First-principles data

Calculations on thermal ALD of Mo on Mo(110) from MoH2(EtCp)2, then HI, then H2 (doses: 10 Pa for 2 s then 100 Pa for 10 s then 100 Pa for 10 s, with 5 s purges) with a mean-field microkinetic model on rev-vdW-DF2 (worse than guessing on published processes) (remark: this model missed its lab check; the precursor already loosens a ligand as it lands; the model has no sink for the precursor's carbon, so any that stays limits growth; no growth of Mo, with solid C favoured; that may be false, as this functional puts deposition too far uphill) yield a net areal density of Mo atoms added per cycle at 300 °C of 0.00 atoms/nm².